Computed values

Formula & Space group & Case & Method & Remark & Result & measured \\
\hline
tetragonal MgVGe & P4/nmm & neutral Ge$_{\mathrm{i}}$ center, 24-atom simulation cell & hybrid DFT (HSE06) & - & density of states within about 0.4 eV of the Fermi energy 0.207 states/eV per atom & - \\
hexagonal Ti$_6$PtGe$_2$ & P$\bar{6}$2m & (10$\bar{1}$0) facet, slab thickness = 12.4 Å & hybrid DFT (HSE06) & - & calculated E$_{gap}$ 0.00 eV & - \\
trigonal ordered Ge$_{0.3125}$Si$_{0.6875}$ & P3m1 & neutral V$_{\mathrm{Ge}}$ center (site 2 of 5), Si-rich environment, 64 atoms per supercell & DFT-LDA & doubtful: it includes the strain energy of another functional's geometry & formation energy E$_f$ 2.88 eV & - \\
tetragonal Zr$_2$TiNbN$_4$ & P4mm & (110) facet, slab thickness = 8.9 Å & hybrid DFT (HSE06) & - & density of states within about 0.2 eV of the Fermi energy 0.265 states/eV per atom & - \\
double perovskite MgLa$_2$GeO$_6$ & - & Ta$_{\mathrm{La}}$ center, 1 out of 6 & DFT (PBEsol) & - & substitution energy 4.36 eV & - \\
tetragonal ordered Hf$_{1.5}$Zr$_{0.5}$Rh & P4/mmm & - & DFT (PBEsol) & - & density of states within about 0.2 eV of the Fermi energy 0.784 states/eV per atom; Voigt–Reuss–Hill shear modulus 55.60 GPa; modulus of elasticity (Hill average) 148.4 GPa; C11 222.3 GPa; C12 138.3 GPa; C13 110.5 GPa & - \\
ZrSnS$_4$ & - & neutral Sn$_{\mathrm{Zr}}$ center in a sheet, 36-atom simulation cell & DFT-LDA & - & electron affinity (EA) 5.86 eV & - \\
Li2ZrF6 & P-31m & (11-20) surface, 10.0 Å film & hybrid DFT (HSE06) & - & calculated minimum direct band gap 8.076 eV & - \\
orthorhombic Sr$_4$Ti$_4$O$_{11}$ & Pmm2 & neutral V$_{\mathrm{Sr}}$ center (site 1 of 4), vs. pure elements, 38 atoms/cell & DFT (PBEsol) & - & formation energy E$_f$ 3.28 eV & - \\
Zr2Zn3 & Cmcm & (001) surface, 6.3 Å film & r2SCAN+SOC & - & calculated E$_{gap}$ 0.00 eV & - \\
triclinic Ta$_2$Ru$_5$Al$_3$ & P$\bar{1}$ & neutral Al$_{\mathrm{Ta}}$ center, 30-atom simulation cell & r2SCAN+SOC & - & density of states within about 0.4 eV of the Fermi energy 0.427 states/eV per atom & - \\
MgIr$_8$ & - & slab cut parallel to the (110) plane, thickness ≈ 12 Å, indexed as {100} in the underlying cubic cell, Pt substituted for the outermost Ir & SG4 & - & work function Φ 5.26 eV & - \\
Cr2Pd9Sb & P4/mmm & - & DFT (PBEsol) & - & density of states within about 0.4 eV of the Fermi energy 0.968 states/eV per atom; spin polarization P close to the Fermi level 48.57 %; maximum local spin moment 2.917 μ_B & - \\
monoclinic Ga$_2$AlN$_3$ & Cc & neutral V$_{\mathrm{Ga}}$ center (site 1 of 2), vs. pure elements, 36 atoms/cell & r2SCAN+D4 & - & formation energy E$_f$ 7.72 eV & - \\
tetragonal Cs$_2$OsO$_4$ & I$\bar{4}$2m & - & DFT-LDA & doubtful: it includes the strain energy of another functional's geometry & formation energy per atom -1.57 eV per atom & - \\
hexagonal LaLuO$_3$ & P$\bar{6}$m2 & - & PBE0 & - & calculated E$_{gap}$ 3.94 eV & LaLuO3 (perovskite, Pnma): optical gap 5.6 eV \\
tetragonal NaZn$_2$GaO$_4$ & I$\bar{4}$2m & - & DFT (PBEsol) & - & ⟨ε$_∞$⟩ 4.014; isotropically averaged refractive index n(λ → ∞) 2.004 & - \\
orthorhombic Hf$_2$Nb$_2$CN$_2$ & Imm2 & - & DFT (PBEsol) & - & mean atomic volume 12.6 Å^3/atom & - \\
monoclinic Mg$_2$BeHg$_9$S$_6$Te$_6$ & Cm & - & PET-OMat-S (machine-learned potential) & - & Voigt–Reuss–Hill shear modulus 14.04 GPa; modulus of elasticity (Hill average) 37.73 GPa; ω$_{max}$(Γ) of the simulation cell 506.6 cm-1; alloy formation enthalpy from the R3m parent compounds BeHg$_3$S$_2$Te$_2$ and MgHg$_3$S$_2$Te$_2$ -4.789 meV atom⁻¹; isotropic Poisson ratio (VRH) 0.344; speed of sound (longitudinal, polycrystalline) 3.017 km/s & - \\
monoclinic ordered Zr$_2$GaSe$_{1.5}$S$_{2.5}$ & Cm & - & MS1 & - & density of states within about 0.4 eV of the Fermi energy 0.315 states/eV per atom & - \\
monoclinic PdAgS$_4$ & P2/c & (010) facet, slab thickness = 11.6 Å & DFT (PBEsol) & - & surface energy γ 0.25 J/m2 & - \\
rhombohedral NaBi$_2$TaO$_6$ & R3 & neutral V$_{\mathrm{Ta}}$ center, 40-atom simulation cell & DFT (r2SCAN) & - & cell spin magnetic moment 1 μ_B; maximum local spin moment 0.056 μ_B & - \\
CuGaAl & P4/nmm & (100) surface, 4.1 Å film & DFT (PBEsol) & - & surface energy γ 1.22 J/m2 & - \\
tetragonal Ag$_3$Cu$_7$ & P4/mmm & (110) facet, slab thickness = 4.0 Å & DFT (r2SCAN) & - & average nearest-neighbor distance ⟨d$_{NN}$⟩ 2.512 Å; film thickness (nucleus to nucleus) 2.652 Å; shortest interatomic distance 2.445 Å & - \\